## YAl2 (Fd-3m)
GGA-PBE results
volume: 20.4 Å³ per atom

## Fe$_{2}$CoNi (P$\bar{6}$m2, no. 187)
GGA-PBEsol results
basal-plane ρλ: 4.911 10⁻¹⁶ Ω m²
ρλ figure of merit for c-axis transport: 8.870 10⁻¹⁶ Ω m²